α-cristobalite SiO₂(101) surface with 4.9 single silanol groups per nm², band of the bend of OH bonded to Ru and Si (one mode per cell) at the reacting site after the step O-Ru(C5H5)(CO)2* + H2O → O-Ru(OH)(CO)2* + CpH (earlier: RuCpEt(CO)2 binds at O-H and loses Et as C2H6), simulation cell of 1.6 nm² by rev-vdW-DF2 (remark: such values missed their lab check in r2SCAN+rVV10; the product may have lower forms) => ω_harm 1046 cm-1
In-Ga-O in the amorphous phase (In:Ga at. ratio 2:1), O atom (bonded to 3 In; 2.82 Å from the defect) at an O vacancy (charge 0; the missing O was bonded to 2 In and 1 Ga; nearest metals In at 1.7 Å, Ga at 1.9 Å, In at 2.4 Å, In at 3.4 Å and In at 3.4 Å) by HSE06 on r2SCAN geometries (remark: such values missed their lab check; a learned potential made the glass; it may ionize in a larger cell) => ¹⁷O quadrupolar coupling constant C_Q 5.32 MHz
reaction Al(CH3CH(CH2)CH3)3(g) + 1/3 [CuI]3(g) → Cu(s) + Al(CH3CH(CH2)CH3)2I(g) + CH3C(CH2)CH3(g) + 1/2 H2(g) by ωB97M-V with measured sublimation enthalpies (remark: this method missed its lab check) => reaction enthalpy ΔH at T = 298 K -0.14 eV
initially clean Si(100)-p(2×2) (asymmetric dimers) with 16.9 F/nm² added, recoil ejection of F from the surface, PKA: outermost F with 1 F–Si bond to the surface, E_PKA = 4.419 eV, direction: outward normal, cell: 1.18 nm², temperature: 0 K, one trajectory by r2SCAN molecular dynamics (remark: may be off, as the trajectory didn't conserve energy well) => potential energy change ΔV at 8.28 fs along the trajectory 0.87 eV, potential energy change ΔV at 18.48 fs along the trajectory 1.84 eV, potential energy change ΔV at 44.38 fs along the trajectory 2.74 eV, potential energy change ΔV at 58.98 fs along the trajectory 3.40 eV, potential energy change ΔV at 129.97 fs along the trajectory 2.98 eV, potential energy change ΔV at 168.86 fs along the trajectory 3.12 eV